{"compound": "gas-phase reaction MoOF4 + cyclo[NHSiH2NHSiH2] → Mo(cyclo[NSiH2NHSiH2])(OH)F4", "system": "second reactant: a molecular model of a silazane ring of two Si; surface modeled: silicon nitride", "method": "CCSD(T)//ωB97X-D3(BJ)", "remark": "not checked against measurements; a structure keeps a stray imaginary mode; its basis overbinds saddles with such heavy atoms, so the barrier is probably too low", "298 K activation enthalpy for the singlet channel measured from the separated-reactant asymptote [kJ/mol]": 136.8}
{"compound": "gaseous Ti(OiPr)⁻", "system": "triplet, anion of: isopropoxotitanium", "method": "B2GP-PLYP-D3(BJ)//ωB97X-D3(BJ)", "remark": "the singlet is spin-contaminated, so the true gap is probably about twice this", "electronic energy of the singlet state with respect to the triplet state [eV]": 0.44}